| formula | space group | method | result |
|---|---|---|---|
| CaTe₃ | P4/mmm, #123 | r²SCAN+rVV10 | shear modulus G 15 GPa; Young modulus 42 GPa |
| KSr₄Ti₂Ta₆Ru₁₆Sn₈ | I4/mmm, #139 | r²SCAN+rVV10 | enthalpy of formation -0.48 eV/atom |
| CsThRu₄Si₂P₂ | P4/mmm, #123 | r²SCAN+rVV10 | total magnetic moment per atom 0.00 μB/atom |
| Hg₂Ti₃Ta₂O₁₃ | C2/c, #15 | r²SCAN+U | calculated density 7.40 g/cm³; signed distance to the hull of all other phases (positive above) 48 meV atom⁻¹ |